Compound & System & Functional & Remark & Log10 of the rate constant of crossing the barrier in s⁻¹ (from the adsorbed state, 300 °C) & Log10 of the rate constant of crossing the barrier in s⁻¹ (from the adsorbed state, 400 °C) \\
\hline
(101) surface of α-cristobalite SiO$_2$ with 4.9 Q³ silanols per nm² & reaction O-InMe(dmp)* + NH3 → O-In(NH2)(dmp)* + CH4 (co-reactant's ligand exchange; following O-H* + InMe2(dmp) → O-InMe(dmp)* + CH4; the grafted In is bonded to one O of the surface; dmp = 3-dimethylaminopropyl), 1.63 nm² surface cell & transition-state theory on HSE06-D3(BJ)//r2SCAN+rVV10 & r2SCAN+rVV10 missed its lab check on barriers; a higher saddle may lie on the way & 1.0 & 2.6 \\